Crystal	Space group	Functional	Result
copper(II) diselenite	Pbcn, #60	r2SCAN+U	nearest-neighbour Se–O distance 1.66 Å; nearest-neighbour Cu–O distance 1.95 Å
C12H8Cl2N2O2Os	Pc	r2SCAN+rVV10	energy separation ΔE to the next valence band 0.00 eV
NiSc6Ge2	P-62m, #189	r2SCAN	reflectance trough wavelength 610 nm; dip reflectance 38 %
AuBa3NaO6	R-3c, #167	r2SCAN	first-order pressure coefficient of the electronic gap 12.6 meV/GPa; computed band gap volume deformation potential -1.14 eV; computed direct-gap volume deformation potential a_V -1.14 eV; K 90.6 GPa